## Ba$_{2}$PdH$_{2}$S$_{10}$O$_{34}$ (P-1, #2)
r2SCAN shifted to the HSE06 gap results
energy at which direct absorption first reaches 1 per micrometre: 5.02 eV
computed absorption onset relative to the band gap: 1.20 eV
energy at which direct absorption first reaches 10 per micrometre: 5.13 eV
α$_{dir}$(589 nm): 0.00 per μm
theoretical maximum power conversion efficiency of a 0.5 μm thick solar cell from direct absorption: 0.0 %

## Ra$_{2}$BiTaO$_{6}$ (R-3, #148)
r2SCAN shifted to the HSE06 gap+SOC results
energy at which direct absorption first reaches 1 per micrometre: 3.07 eV
computed absorption onset relative to the band gap: 0.00 eV
energy at which direct absorption first reaches 10 per micrometre: 3.61 eV
α$_{dir}$(589 nm): 0.00 per μm
theoretical maximum power conversion efficiency of a 0.5 μm thick solar cell from direct absorption: 3.6 %

## C$_{24}$H$_{22}$CuN$_{4}$O$_{8}$ (P-1, #2)
r2SCAN+rVV10 shifted to the HSE06 gap results
energy at which direct absorption first reaches 1 per micrometre: 4.96 eV
computed absorption onset relative to the band gap: 1.03 eV
energy at which direct absorption first reaches 10 per micrometre: 5.57 eV
α$_{dir}$(589 nm): 0.00 per μm
theoretical maximum power conversion efficiency of a 0.5 μm thick solar cell from direct absorption: 0.0 %

## C8H16HgN6S2 (C2/c)
r2SCAN+rVV10 shifted to the HSE06 gap results
energy at which direct absorption first reaches 1 per micrometre: 4.79 eV
computed absorption onset relative to the band gap: 0.01 eV
energy at which direct absorption first reaches 10 per micrometre: 5.02 eV
α$_{dir}$(589 nm): 0.00 per μm
theoretical maximum power conversion efficiency of a 0.5 μm thick solar cell from direct absorption: 0.0 %

## Rb$_{4}$AuICl$_{2}$ (P2/m, #10)
r2SCAN+rVV10 shifted to the HSE06 gap results
energy at which direct absorption first reaches 1 per micrometre: 3.83 eV
computed absorption onset relative to the band gap: 0.01 eV
energy at which direct absorption first reaches 10 per micrometre: 4.07 eV
α$_{dir}$(589 nm): 0.00 per μm
theoretical maximum power conversion efficiency of a 0.5 μm thick solar cell from direct absorption: 0.2 %

## Na$_{2}$MnGaF$_{7}$ (P3$_{1}$21, #152)
r2SCAN+U shifted to the HSE06 gap results
energy at which direct absorption first reaches 1 per micrometre: 5.84 eV
computed absorption onset relative to the band gap: 1.21 eV
energy at which direct absorption first reaches 10 per micrometre: 8.48 eV
α$_{dir}$(589 nm): 0.00 per μm
theoretical maximum power conversion efficiency of a 0.5 μm thick solar cell from direct absorption: 0.0 %

## RaPb(SO$_{4}$)$_{2}$ (Pmc2$_{1}$, #26)
r2SCAN shifted to the HSE06 gap results
energy at which direct absorption first reaches 1 per micrometre: 6.19 eV
computed absorption onset relative to the band gap: 0.02 eV
energy at which direct absorption first reaches 10 per micrometre: 6.51 eV
α$_{dir}$(589 nm): 0.00 per μm
theoretical maximum power conversion efficiency of a 0.5 μm thick solar cell from direct absorption: 0.0 %

## Cr3O4 (I41/amd)
r2SCAN+U shifted to the HSE06 gap results
energy at which direct absorption first reaches 1 per micrometre: 3.04 eV
computed absorption onset relative to the band gap: 0.28 eV
energy at which direct absorption first reaches 10 per micrometre: 3.34 eV
α$_{dir}$(589 nm): 0.00 per μm
theoretical maximum power conversion efficiency of a 0.5 μm thick solar cell from direct absorption: 4.1 %

## Cu$_{2}$MgV$_{2}$O$_{8}$ (C2/m, #12)
r2SCAN shifted to the HSE06 gap results
energy at which direct absorption first reaches 1 per micrometre: 3.97 eV
computed absorption onset relative to the band gap: 0.31 eV
energy at which direct absorption first reaches 10 per micrometre: 4.13 eV
α$_{dir}$(589 nm): 0.00 per μm
theoretical maximum power conversion efficiency of a 0.5 μm thick solar cell from direct absorption: 0.1 %

## CrSnTaO$_{6}$ (P-31c, #163)
r2SCAN+U shifted to the HSE06 gap results
energy at which direct absorption first reaches 1 per micrometre: 4.24 eV
computed absorption onset relative to the band gap: 0.17 eV
energy at which direct absorption first reaches 10 per micrometre: 4.93 eV
α$_{dir}$(589 nm): 0.00 per μm
theoretical maximum power conversion efficiency of a 0.5 μm thick solar cell from direct absorption: 0.0 %

## CoU$_{2}$O$_{6}$ (P321, #150)
r2SCAN+U shifted to the HSE06 gap results
energy at which direct absorption first reaches 1 per micrometre: 3.81 eV
computed absorption onset relative to the band gap: 0.23 eV
energy at which direct absorption first reaches 10 per micrometre: 4.26 eV
α$_{dir}$(589 nm): 0.00 per μm
theoretical maximum power conversion efficiency of a 0.5 μm thick solar cell from direct absorption: 0.4 %

## C$_{16}$H$_{15}$N$_{3}$O$_{4}$ (P-1, #2)
r2SCAN+rVV10 shifted to the HSE06 gap results
energy at which direct absorption first reaches 1 per micrometre: 3.28 eV
computed absorption onset relative to the band gap: 0.02 eV
energy at which direct absorption first reaches 10 per micrometre: 3.39 eV
α$_{dir}$(589 nm): 0.00 per μm
theoretical maximum power conversion efficiency of a 0.5 μm thick solar cell from direct absorption: 2.2 %